Calculated properties

Compound & Case & Functional & Remark & Result \\
\hline
H–Si(100)(2×1) with one Si–H bond per dimer atom & band of the bend of CH bonded to two C and Ru (the 4th highest in wavenumber of 5 such; 4 modes per cell) at the reacting site after the step Si-H* + Ru(EtCp)(dmpd) → Si-Ru(EtCp)* + Hdmpd (dmpd = 2,4-dimethylpentadienyl), 1.2 nm² cell & r2SCAN+rVV10 & the product may have lower forms & harmonic vibrational frequency of the band's lowest mode 853 cm⁻¹; harmonic wavenumber of the highest mode in the band 907 cm⁻¹ \\
bare Ru(0001) surface & band of the symmetric C-H stretch of CH3 bonded to N (4 modes per cell) at the reacting site after the step Ti(NMe2)4 → Ti(NMe2)3* + NMe2*, 1.0 nm² cell & r2SCAN+rVV10 & such values missed their lab check in r2SCAN+rVV10; the product may have lower forms & harmonic vibrational frequency of the band's lowest mode 2884 cm⁻¹; harmonic wavenumber of the highest mode in the band 2916 cm⁻¹ \\
(101)-oriented alpha-cristobalite SiO$_2$ with 4.9 Q3 Si-OH surface sites per nm² & band of the Si-O stretch of OH bonded to Si (mixed with the motion of the slab's own bonds; bend of OH bonded to Si; the higher in wavenumber of 2 such; 6 modes per cell) at the reacting site after the step Hf-O-H* + ZrCl4 → Hf-O-ZrCl3* + HCl (earlier: HfCl4 binds at O-H and loses Cl as HCl, then H2O replaces the grafted group's Cl with OH, releasing HCl (three times)), 1.6 nm² cell & r2SCAN+rVV10 & such values missed their lab check in r2SCAN+rVV10; the product may have lower forms & harmonic vibrational frequency of the band's lowest mode 953 cm⁻¹; harmonic wavenumber of the highest mode in the band 1002 cm⁻¹; harmonic infrared absorption frequency for surface-normal polarisation 974 cm⁻¹; ν̃_harm for in-plane polarised light 969 cm⁻¹ \\
amorphous Si3N4 with 4.3 F and 4.3 NH per nm² & band of the N-H stretch of NH bonded to two Si (2 modes per cell), 1.2 nm² cell & r2SCAN+rVV10 & such values missed their lab check in r2SCAN+rVV10; one small patch, and a learned potential made the glass & harmonic vibrational frequency of the band's lowest mode 3563 cm⁻¹; harmonic wavenumber of the highest mode in the band 3588 cm⁻¹ \\
hydroxylated α-Al2O3(0001), with 15.3 bridging OH per nm² & band of the Mo-Cl stretch of Cl bonded to Mo (mixed with the skeletal bend at Mo bonded to three Cl and two O; the higher in wavenumber of 2 such; 2 modes per cell) at the reacting site after the step O-MoCl4* + H2O → O-MoCl3(OH)* + HCl (earlier: MoCl5 binds at O-H and loses Cl as HCl), 1.4 nm² cell & r2SCAN+rVV10 & such values missed their lab check in r2SCAN+rVV10; the product may have lower forms; less sure, as it couples to atoms that were held & harmonic vibrational frequency of the band's lowest mode 373 cm⁻¹; harmonic wavenumber of the highest mode in the band 385 cm⁻¹ \\
otherwise H-covered Si0.75Ge0.25(001)-2×1 & band of the rock of SiH3 bonded to Si (mixed with the motion of the slab's own bonds; 4 modes per cell) at the reacting site after the step Si2H6(g) → SiH3* + SiH3* (at the two atoms of one dimer (bare Si and bare Si)), 2.4 nm² cell & r2SCAN+rVV10 & the product may have lower forms & harmonic vibrational frequency of the band's lowest mode 512 cm⁻¹; harmonic wavenumber of the highest mode in the band 529 cm⁻¹ \\
bare Al(111) surface & band of the wag of CH2 bonded to C and Ru (2 modes per cell) at the reacting site after the step Ru(dmbd)(CO)3 → Ru(dmbd)(CO)2* + CO* (dmbd = 2,3-dimethylbutadiene), 1.1 nm² cell & r2SCAN+rVV10 & such values missed their lab check in r2SCAN+rVV10; the product may have lower forms & harmonic vibrational frequency of the band's lowest mode 931 cm⁻¹; harmonic wavenumber of the highest mode in the band 966 cm⁻¹ \\
Si0.5Ge0.5(100), with OH on each dimer's Si and H on its Ge, on alternate sides of the row & band of the antisymmetric C-H stretch of CH3 bonded to Si (6 modes per cell) at the reacting site after the step O-H* + SiMe3(NMe2) → O-SiMe3* + HNMe2, 1.2 nm² cell & r2SCAN+rVV10 & one random arrangement of the alloy; the product may have lower forms & harmonic vibrational frequency of the band's lowest mode 3075 cm⁻¹; harmonic wavenumber of the highest mode in the band 3105 cm⁻¹; harmonic infrared absorption frequency for surface-normal polarisation 3080 cm⁻¹; ν̃_harm for in-plane polarised light 3097 cm⁻¹ \\
bare Ir(111) surface & band of the rock of CH3 bonded to N (mixed with the antisymmetric N-C stretch of CH3 bonded to N; the 2nd highest in wavenumber of 3 such; 6 modes per cell) at the reacting site after the step Ti(NMe2)4 → Ti(NMe2)3* + NMe2*, 1.0 nm² cell & r2SCAN+rVV10 & such values missed their lab check in r2SCAN+rVV10; the product may have lower forms & harmonic vibrational frequency of the band's lowest mode 1129 cm⁻¹; harmonic wavenumber of the highest mode in the band 1147 cm⁻¹ \\
hydroxylated (001) surface of monoclinic HfO$_2$ with 7.6 bridging OH groups per nm² & band of the bend of OH bonded to two Hf (the highest in wavenumber of 3 such; 4 modes per cell), 1.1 nm² cell & r2SCAN+rVV10 & such values missed their lab check in r2SCAN+rVV10 & harmonic vibrational frequency of the band's lowest mode 1108 cm⁻¹; harmonic wavenumber of the highest mode in the band 1112 cm⁻¹ \\
TiN(111), with a full layer of NH in the places of the next N & band of the bend of NH bonded to three Ti (mixed with the symmetric Ti-N stretch of NH bonded to three Ti; Ti-N stretch of NH bonded to three Ti; the 2nd highest in wavenumber of 3 such; 10 modes per cell), 0.9 nm² cell & r2SCAN+rVV10 & such values missed their lab check in r2SCAN+rVV10; an idealized termination; less sure, as it couples to atoms that were held & harmonic vibrational frequency of the band's lowest mode 620 cm⁻¹; harmonic wavenumber of the highest mode in the band 647 cm⁻¹ \\